Computed values

compound, space group, system, functional, remark, result
amorphous In-Ga oxide (In:Ga = 3:1), -, "Ga atom (bonded to 5 O; 2.96 Å from the defect) at an O vacancy (charge 0; the missing O was bonded to 2 In and 1 Ga; nearest metals Ga at 1.6 Å, In at 2.0 Å, In at 2.2 Å, Ga at 3.0 Å and In at 3.5 Å)", DFT-r2SCAN, such values missed their lab check; a learned potential made the glass, ⁷¹Ga quadrupolar coupling constant C_Q 11.9 MHz; asymmetry η_Q of the quadrupole coupling tensor 0.65
α-quartz SiO2, P3221, "Se on O's site, charge +1, spin 1/2, about C1 symmetry, nucleus: O with 2 Si at 1.58 to 1.62 Å, 3.12 Å from the atom with the most spin", DFT-HSE06, -, smallest-magnitude principal value of the ¹⁷O hyperfine tensor 1.93 MHz; intermediate-magnitude principal value of the ¹⁷O hyperfine tensor 2.07 MHz; ¹⁷O HFC principal value A_ii (greatest in magnitude) -9.97 MHz; core contribution to the ¹⁷O Fermi contact term 3.13 MHz
the gas-phase dissociative ionization e⁻ + SnMe2(NH2)2 → SnMe2(NH2)⁺ + NH2 + 2 e⁻, -, -, ωB97M-V//ωB97X-D3(BJ), not checked against measurements, "E_th (thermochemical, 0 K) 9.41 eV"
the aqueous cleavage of the Si-N bond of Si(NH2)2F-NHSiH3 (a cluster model of silicon nitride) by HF2⁻, -, "3 further explicit waters, etchant at 1 mol/L, associative path", r2SCAN-D4/SMD//B3LYP-D4, "this method missed its lab check; probably overstates the barrier, as another protonated group would leave first; another path, with a much lower barrier, may be taken instead; ωB97M-V's Si-N barriers are far below those from measured etch rates", "overall free-energy barrier ΔG‡ (25 °C, largest climb from the reactants or any earlier minimum) 52.2 kJ mol⁻¹; log₁₀(k_TST/s⁻¹) per bond (25 °C, [etchant] = 1 M) 3.7"
"hydroxylated monoclinic HfO2(-111), with 2.3 terminal OH and 2.3 bridging OH per nm², then modified (OH replaced by Cl: 3.1 per nm²)", -, "recoil ejection of Cl from the surface, kick along the outward normal to the Cl atom, which has 2 Cl-Hf bonds to the surface and lies 0.28 Å below the highest atom, 1.31 nm² cell at 0 K", r2SCAN molecular dynamics, not checked against measurements; the fragment may still share charge with the slab where its flight was stopped, "estimated kinetic energy remaining in the outward motion of Cl once free of the surface, given a recoil of 6.889 eV 0.37 eV"
isolated neutral Zr–In atom pair, -, "state: lowest found, energy reference: free atoms", scalar-relativistic LDA, not checked against measurements, pair interaction energy at an interatomic distance of 1.3 Å 64.58 eV; pair interaction energy at an interatomic distance of 1.4 Å 43.47 eV; pair interaction energy at an interatomic distance of 1.5 Å 29.08 eV; pair interaction energy at an interatomic distance of 1.6 Å 19.22 eV; pair interaction energy at an interatomic distance of 1.8 Å 7.529 eV; pair interaction energy at an interatomic distance of 2 Å 2.056 eV
Ru(butadiene)(ethylbenzene)/H2O thermal ALD process for Ru on Ru(10-15), -, "doses: 10 Pa for 2 s then 100 Pa for 10 s, with 5 s purges, PhEt: ethylbenzene", a mean-field microkinetic model on optB88-vdW//rev-vdW-DF2 (worse than guessing on published processes), "this model missed its lab check; every site acts as a step edge in the model; the precursor already loosens a ligand as it lands; the model has no sink for the precursor's carbon, so any that stays limits growth; self-limited growth", net Ru GPC at 200 °C 2.7 atoms/nm²; net Ru GPC at 300 °C 6.7 atoms/nm²; net Ru GPC at 400 °C 7.6 atoms/nm²
the reaction SiClF3* → SiClF2* + F* on Si-terminated NbSi2(10-12), -, -, r2SCAN+rVV10//rev-vdW-DF2, the same calculation in rev-vdW-DF2 missed its lab check, forward activation barrier from the adsorbed reactant 0.74 eV; transition-state energy referenced to the vapour-phase reactant 0.44 eV
an isolated pair of neutral Mg and S atoms, -, "lowest electronic state found, head-on collision, by centre-of-mass energy", scalar-relativistic MP2, not checked against measurements, r_min at 1 eV 1.664 angstrom; r_min at 3 eV 1.578 angstrom; r_min at 10 eV 1.396 angstrom; r_min at 30 eV 1.135 angstrom; r_min at 100 eV 0.824 angstrom; r_min at 300 eV 0.601 angstrom
rock salt ZnO, -, "relaxed lattice, no epitaxial constraint", DFT-r2SCAN, the same calculation in r2SCAN+rVV10 missed its lab check, relative energy with respect to the wurtzite phase 205.9 meV per formula unit
gaseous SnH2(OMe2)⁺, -, "doublet, cation of: (dimethyl ether)dihydridotin", ωB97X-D3(BJ), -, centre-to-ligand Sn–H distance 1.706 angstrom; distance between Sn and O 2.148 angstrom; H-Sn-H bond angle 119 °; H–Sn–O valence angle 96 °
gaseous SiCl3(StBu), -, name: (tert-butanethiolato)trichlorosilane, ωB97M-V//ωB97X-D3(BJ), -, ΔE for cation relaxation from the neutral equilibrium structure -0.39 eV